DFT results

| Crystal | Space group | Case | Functional | Remark | Result |
|---|---|---|---|---|---|
| (100)-oriented Cs₂CdGeTe₄ surface | I4̄2m | film 4.5 angstroms in thickness | WC | doubtful: it includes the strain energy of another functional's geometry | surface energy 0.22 J m⁻² |
| Mg₃Y₃Au₂Al | P31m | substitutional Pb on the Mg site, 1/9 substitution | DFT-r2SCAN | - | average bond length at the dopant site (12 nearest neighbors) 3.265 angstrom; ΔV_atom/V_atom 0.247 % |
| (001)-oriented Mn₄GeS₈ surface | F4̄3m | film 9.3 angstroms in thickness | DFT-r2SCAN | - | average nearest-neighbor distance ⟨dNN⟩ 2.329 angstrom; slab thickness between the outermost nuclei 7.807 angstrom; min. internuclear distance 2.287 angstrom |
| ScCoBN | P4/nmm | (100) surface, 6.6 Å film | DFT-HSE06 | doubtful: it includes the strain energy of another functional's geometry | surface energy 2.50 J m⁻² |
| Ti₅Pt₃ | Cmmm | substitutional Zn on the Pt site (next to 4 Pt and 8 Ti), 1/12 substitution | MACE-MPA-0 (machine-learned potential) | - | ΔE_sub 1.48 eV |
| (101)-oriented Nb₂Cu surface | I4/mcm | film 5.7 angstroms in thickness | DFT-r2SCAN | - | surface energy 2.39 J m⁻² |
| Co4AgAl5 | P4/mmm | Au substituting for Ag, 1 in 4 | DFT-PBEsol | - | a-axis lattice constant 2.817 angstrom; unit cell dimension c 15.36 angstrom; average bond length at the dopant site (12 nearest neighbors) 2.813 angstrom; ΔV_atom/V_atom -0.022 % |
| Hf2TiSe2Te4 | C2/m | sheet, 2 layers | rVV10 | - | cleaving energy 0.40 J m⁻² |
| Hf₂InN | R3m | neutral vacancy on the Hf sublattice (site 2 of 2), 28-atom supercell, elemental reference states | DFT-HSE06 | doubtful: it includes the strain energy of another functional's geometry | formation enthalpy 2.57 eV |
| Ca₆Ir₆Al₂Ga | Immm | - | DFT-r2SCAN | - | mean nearest-neighbour (NN) distance of aluminum for a coordination number of 4 2.517 angstrom |
| (101̄0)-oriented V₂GaC surface | P6₃/mmc | film 5.0 angstroms in thickness | r2SCAN+SOC | doubtful: it includes the strain energy of another functional's geometry | surface energy 2.81 J m⁻² |
| La₂Zr₂GeO₉ | C2/m | substitutional N on the O site (site 3 of 7), 1/18 substitution | DD-RSH-CAM | - | calculated widest band gap in the vicinity of the Fermi level 4.096 eV; calculated HOMO-LUMO energy gap ΔEHL 4.096 eV; net spin magnetic moment per cell 1 μB; largest local spin magnetic moment μ_spin 0.663 μB |